DFT results

Q: What does LAK on r2SCAN geometries give for an O atom (bonded to 1 In and 2 Ga; 3.66 Å from the defect) at interstitial H (charge -1; as a hydroxyl; nearest metals Zn at 2.4 Å, In at 2.7 Å, Zn at 2.8 Å, In at 2.9 Å and In at 2.9 Å) in low-density non-crystalline InGaZnO₄ (mass density 5.24 g/cm³) (remark: such values missed their lab check; a learned potential made the glass; it may ionize in a larger cell; metals trap two of the electrons, and in HSE06 such forms are almost never as stable as charge +1)?
A: The ¹⁷O NMR quadrupolar coupling parameter C_Q is 5.51 MHz.

Q: What does DFT (r2SCAN) give for an O atom (bonded to 1 Ga and 3 Zn; 3.01 Å from the defect) at an O vacancy holding one H (charge +1; as H on metal; the missing O was bonded to 1 In, 1 Ga and 1 Zn; nearest metals Ga at 2.0 Å, Zn at 2.3 Å, In at 2.7 Å, Zn at 3.3 Å and Zn at 3.5 Å) in In-Ga-Zn oxide (amorphous, 1:3:6 metal atomic ratio) (remark: such values missed their lab check; a learned potential made the glass; includes a lasting rearrangement of the glass)?
A: The ¹⁷O NMR quadrupolar coupling parameter C_Q is -1.55 MHz and the asymmetry parameter of the nuclear quadrupole interaction is 0.44.

Task: estimate the r2SCAN with semicore states result for an O atom (bonded to 3 In and 1 Ga at 1.88 to 2.40 Å) in amorphous In-Ga-O with In:Ga = 1:1 (quenched sample no. 2, free of defects) (remark: such values missed their lab check; a learned potential made the glass).
Answer: ¹⁷O NMR quadrupolar coupling parameter C_Q -2.16 MHz

Task: estimate the DFT (r2SCAN) result for an O atom (bonded to 2 In and 1 Zn; 2.61 Å from the defect) at interstitial H (charge +1; as a hydroxyl; nearest metals Zn at 2.5 Å, Zn at 2.5 Å, Zn at 2.5 Å, Ga at 3.2 Å and Ga at 3.2 Å) in In-Ga-Zn oxide (amorphous, 1:2:1 metal atomic ratio) (remark: such values missed their lab check; a learned potential made the glass).
Answer: ¹⁷O NMR quadrupolar coupling parameter C_Q 5.70 MHz and asymmetry parameter of the nuclear quadrupole interaction 0.15

Q: What does LAK on r2SCAN geometries give for an O atom (bonded to 3 Ga; 2.72 Å from the defect) at interstitial H (charge +1; as a hydroxyl; nearest metals Ga at 2.3 Å, Zn at 2.4 Å, Ga at 3.3 Å, Zn at 3.3 Å and Zn at 3.4 Å) in amorphous In-Ga-Zn oxide (In:Ga:Zn = 1:3:2) (remark: such values missed their lab check; a learned potential made the glass)?
A: The ¹⁷O NMR quadrupolar coupling parameter C_Q is 5.31 MHz.

Task: estimate the HSE06 on r2SCAN geometries result for an O atom (bonded to 1 In, 1 Ga and 1 Zn at 1.81 to 2.05 Å) in amorphous In-Ga-Zn oxide (In:Ga:Zn = 1:1:2) (defect-free, quenched sample 6) (remark: such values missed their lab check; a learned potential made the glass).
Answer: ¹⁷O NMR quadrupolar coupling parameter C_Q 4.88 MHz

Q: What does DFT (r2SCAN) give for an O atom (bonded to 3 Ga; 2.84 Å from the defect) at interstitial H (charge +1; as a hydroxyl; nearest metals Ga at 2.4 Å, Ga at 2.5 Å, Ga at 3.0 Å, Ga at 3.3 Å and Ga at 3.4 Å) in non-crystalline Ga₂O₃ (remark: such values missed their lab check; a learned potential made the glass)?
A: The ¹⁷O NMR quadrupolar coupling parameter C_Q is 6.03 MHz and the asymmetry parameter of the nuclear quadrupole interaction is 0.40.

Q: What does HSE06 on r2SCAN geometries give for an O atom (bonded to 2 Ga at 1.77 to 1.79 Å) in amorphous Ga-Zn oxide (Ga:Zn = 5:1) (defect-free, quenched sample 1) (remark: such values missed their lab check; a learned potential made the glass)?
A: The ¹⁷O NMR quadrupolar coupling parameter C_Q is 5.73 MHz.

Q: What does DFT (r2SCAN) give for an O atom (bonded to 3 In and 1 Ga; 2.43 Å from the defect) at an O vacancy (charge +2; the missing O was bonded to 2 In, 1 Ga and 1 Zn; nearest metals Zn at 2.2 Å, Ga at 2.4 Å, In at 2.4 Å, In at 2.6 Å and Zn at 3.5 Å) in In-Ga-Zn oxide (amorphous, 2:1:1 metal atomic ratio) (remark: such values missed their lab check; a learned potential made the glass)?
A: The ¹⁷O NMR quadrupolar coupling parameter C_Q is 4.34 MHz and the asymmetry parameter of the nuclear quadrupole interaction is 0.45.

Task: estimate the LAK on r2SCAN geometries result for an O atom (bonded to 3 Ga; 3.01 Å from the defect) at interstitial H (charge +1; as a hydroxyl; nearest metals Ga at 2.5 Å, Ga at 2.5 Å, Ga at 2.7 Å, Ga at 3.3 Å and Ga at 3.5 Å) in amorphous In-Ga-O with In:Ga = 1:2 (remark: such values missed their lab check; a learned potential made the glass).
Answer: ¹⁷O NMR quadrupolar coupling parameter C_Q 6.12 MHz

Q: What does DFT (r2SCAN) give for an O atom (bonded to 1 In, 2 Ga and 1 Zn; 2.84 Å from the defect) at an O vacancy holding two H (charge +2; as one H on metal and a hydroxyl; the missing O was bonded to 2 In and 2 Ga; nearest metals Ga at 1.8 Å, Ga at 2.2 Å, In at 2.4 Å, In at 2.5 Å and Zn at 3.5 Å) in In-Ga-Zn oxide (amorphous, 4:2:3 metal atomic ratio) (remark: such values missed their lab check; a learned potential made the glass)?
A: The ¹⁷O NMR quadrupolar coupling parameter C_Q is -3.01 MHz and the asymmetry parameter of the nuclear quadrupole interaction is 0.66.

Task: estimate the DFT (r2SCAN) result for an O atom (bonded to 1 Ga and 3 Zn; 2.82 Å from the defect) at interstitial H (charge -1; as H on metal; nearest metals Ga at 1.6 Å, Zn at 2.4 Å, Ga at 3.0 Å, Ga at 3.2 Å and Zn at 3.3 Å) in amorphous Ga-Zn-O with Ga:Zn = 1:1 (remark: such values missed their lab check; a learned potential made the glass; usually not the lowest form at this charge).
Answer: ¹⁷O NMR quadrupolar coupling parameter C_Q 2.98 MHz and asymmetry parameter of the nuclear quadrupole interaction 0.65

Task: estimate the DFT (r2SCAN) result for an O atom (bonded to 4 In; 3.24 Å from the defect) at an O vacancy (charge 0; the missing O was bonded to 3 In; nearest metals In at 1.5 Å, In at 1.9 Å, In at 2.9 Å, In at 3.5 Å and In at 3.7 Å) in amorphous In-Ga-Zn oxide (In:Ga:Zn = 4:1:1) (remark: such values missed their lab check; a learned potential made the glass; the structure isn't a minimum in HSE06).
Answer: ¹⁷O NMR quadrupolar coupling parameter C_Q -2.91 MHz and asymmetry parameter of the nuclear quadrupole interaction 0.72

Task: estimate the DFT (r2SCAN) result for an O atom (bonded to 2 In and 2 Zn; 3.56 Å from the defect) at interstitial H (charge -1; as a hydroxyl; nearest metals Zn at 2.6 Å, In at 2.7 Å, In at 2.7 Å, Zn at 2.9 Å and In at 2.9 Å) in In-Ga-Zn oxide (amorphous, 2:1:2 metal atomic ratio) (remark: such values missed their lab check; a learned potential made the glass; it may ionize in a larger cell; metals trap two of the electrons, and in HSE06 such forms are almost never as stable as charge +1; the sign means little, as η is near 1).
Answer: ¹⁷O NMR quadrupolar coupling parameter C_Q 1.76 MHz and asymmetry parameter of the nuclear quadrupole interaction 0.98

Q: What does LAK on r2SCAN geometries give for an O atom (bonded to 1 In, 1 Ga and 2 Zn; 3.13 Å from the defect) at an O vacancy holding one H (charge +1; as H on metal; the missing O was bonded to 2 In and 2 Zn; nearest metals Zn at 1.9 Å, In at 2.1 Å, In at 2.9 Å, Zn at 3.1 Å and Ga at 3.1 Å) in amorphous In-Ga-Zn oxide (In:Ga:Zn = 3:1:2) (remark: such values missed their lab check; a learned potential made the glass; the sign means little, as η is near 1)?
A: The ¹⁷O NMR quadrupolar coupling parameter C_Q is 3.04 MHz.

Task: estimate the LAK on r2SCAN geometries result for an O atom (bonded to 3 In and 1 Zn at 1.95 to 2.28 Å) in amorphous In-Zn oxide (In:Zn = 1:1) (defect-free, quenched sample 1) (remark: such values missed their lab check; a learned potential made the glass).
Answer: ¹⁷O NMR quadrupolar coupling parameter C_Q 1.90 MHz

Q: What does LAK on r2SCAN geometries give for an O atom (bonded to 1 In and 3 Zn; 2.91 Å from the defect) at interstitial H (charge +1; as a hydroxyl; nearest metals Ga at 2.5 Å, Zn at 2.5 Å, Zn at 2.5 Å, Zn at 2.6 Å and Zn at 2.9 Å) in In-Ga-Zn oxide (amorphous, 1:1:4 metal atomic ratio) (remark: such values missed their lab check; a learned potential made the glass)?
A: The ¹⁷O NMR quadrupolar coupling parameter C_Q is 1.50 MHz.

Task: estimate the DFT (r2SCAN) result for an O atom (neighbours In at 2.06 Å (which has 5 O), In at 2.16 Å (5 O), In at 2.32 Å (6 O); 2.36 Å from the defect) at an O vacancy (charge +2; the missing O was bonded to 4 In; nearest metals In at 2.1 Å, In at 2.2 Å, In at 2.4 Å, In at 2.8 Å and In at 3.6 Å) in amorphous In-Zn-O with In:Zn = 5:1 (remark: such values missed their lab check; a learned potential made the glass; the sign means little, as η is near 1).
Answer: ¹⁷O NMR quadrupolar coupling parameter C_Q 5.14 MHz and asymmetry parameter of the nuclear quadrupole interaction 0.91